Computed values

According to r²SCAN, GaInSb2 (P3m1) (remark: doubtful: it includes the strain energy of another functional's geometry) has a formation energy of -0.21 eV/atom.

According to vdW-DF2, LiZn5O3F5 (R3m, #160) has a formation energy of -2.35 eV/atom.